DFT results

## Ca3YZr2N6, (010) film, about 10 Å thick ({11-20} on the underlying hexagonal axes)
hybrid DFT (HSE06) results
calculated band gap: 0.0 eV

## Nb10Mo(001) [C2/m], film thickness 12.3 Å
DFT (PBEsol) results
density of states within about 0.2 eV of the Fermi level: 1.165 states/eV per atom

## Hf2NbCN2(110) [I4mm], film thickness 6.7 Å
MACE-MPA-0 (machine-learned potential) results
surface energy: 1.5 J/m²

## Pd2Te3(10-11) [R-3c], film thickness 5.8 Å
HISS results
remark: doubtful: it includes the strain energy of another functional's geometry
surface energy: 0.4 J/m²